First-principles data

Crystal	Space group	Method	Permittivity at 633 nm (ε1)	Permittivity at 633 nm (ε2)
Hf4SnC2Sb	P-6m2	r²SCAN	-1.8	14